Computed values

a-InGaZnO (In:Ga:Zn = 10:1:1), O atom (bonded to 4 In; 3.59 Å from the defect) at an O vacancy holding one H (charge -1; as H on metal; the missing O was bonded to 4 In; nearest metals In at 2.2 Å, In at 2.2 Å, In at 2.2 Å, In at 2.3 Å and In at 3.6 Å) by LAK on r2SCAN geometries (remark: such values missed their lab check; a learned potential made the glass; it may ionize in a larger cell; metals trap two of the electrons, and in HSE06 such forms are almost never as stable as charge +1) -> NQCC C_Q for ¹⁷O -1.50 MHz
a-InGaZnO (In:Ga:Zn = 5:1:6), O atom (bonded to 1 In and 3 Zn; 3.89 Å from the defect) at an O vacancy (charge +2; the missing O was bonded to 2 In and 2 Zn; nearest metals In at 2.5 Å, Zn at 2.6 Å, Zn at 2.6 Å, Zn at 2.6 Å and In at 2.7 Å) by r²SCAN (remark: such values missed their lab check; a learned potential made the glass) -> NQCC C_Q for ¹⁷O 2.53 MHz, quadrupole asymmetry parameter η 0.46
a-InGaZnO4, O atom (bonded to 2 In and 1 Ga; 3.06 Å from the defect) at an O vacancy holding two H (charge +2; as one H on metal and a hydroxyl; the missing O was bonded to 2 In, 1 Ga and 1 Zn; nearest metals In at 2.0 Å, Zn at 2.1 Å, Ga at 2.3 Å, In at 2.8 Å and Zn at 3.2 Å) by HSE06 on r2SCAN geometries (remark: such values missed their lab check; a learned potential made the glass) -> NQCC C_Q for ¹⁷O 4.21 MHz
a-InGaZnO (In:Ga:Zn = 1:1:4), O atom (bonded to 1 Ga and 3 Zn at 1.85 to 2.02 Å), pristine, quenched model 1 by LAK on r2SCAN geometries (remark: such values missed their lab check; a learned potential made the glass) -> NQCC C_Q for ¹⁷O 2.78 MHz